| crystal | system | method | length of the new Si-Si bond in the product [Å] | length of the new Cl-Si bond in the product [Å] |
|---|---|---|---|---|
| otherwise H-saturated Si(110) | reaction SiCl4(g) → SiCl3* + Cl* (dissociative adsorption) at two top atoms that surface each other across a trough (bare Si and bare Si), in-plane supercell area 1.25 nm² | r²SCAN+rVV10 | 2.39 | 2.08 |